{"compound": "TlYI4", "space_group": "P21/c", "method": "r²SCAN", "formation energy [eV/atom]": -1.32}
{"compound": "beta-barium orthotitanate", "method": "r²SCAN", "theoretical lowest direct bandgap [eV]": 4.92}
{"compound": "EuSi(PO4)2", "space_group": "C2/m", "method": "r²SCAN", "formation energy [eV/atom]": -2.78}
{"compound": "NpCm2Si2", "space_group": "P4/mbm", "method": "r²SCAN", "maximum atomic magnetic moment μ_max [μ_B]": 7.07, "volume magnetization μ0M [T]": 1.92, "abs((N_↑ − N_↓)/(N_↑ + N_↓)) at EF [%]": 65, "ferromagnetic stabilization energy relative to the lowest competing magnetic order [meV per magnetic atom]": 10}
{"compound": "Rb2CoO3", "space_group": "Cmcm", "method": "r²SCAN+U", "formation energy [eV/atom]": -1.37}
{"compound": "K3P7", "space_group": "R3c", "method": "HSE", "formation energy [eV/atom]": -0.45}
{"compound": "Sr2HfSe4", "space_group": "Pbam", "method": "HSE", "theoretical lowest direct bandgap [eV]": 1.82}
{"compound": "TlSe-type thallium indium disulfide", "method": "HSE06 with spin-orbit coupling", "Eg,dir − Eg (HSE06+SOC) [eV]": 0.00, "HSE06 band gap reduction due to spin-orbit coupling [eV]": 0.21}
{"compound": "K2CoVCl6", "space_group": "R-3", "method": "r²SCAN+U", "theoretical lowest direct bandgap [eV]": 2.57}
{"compound": "TaW", "space_group": "Pnma", "method": "GGA-PBE", "volume [Å3/atom]": 17.0}
{"compound": "CaFe2Co2B4", "space_group": "P-4", "system": "no spin", "method": "r²SCAN", "bulk modulus B0 [GPa]": 218}
{"compound": "LaRh4B4", "space_group": "P4_2/n", "method": "GGA-PBE", "crystal density [g/cc]": 8.47, "ΔE vs. competing phases [meV per atom]": 18, "cohesive energy Ec [eV/atom]": 6.39, "N(EF) [per eV per atom]": 0.31}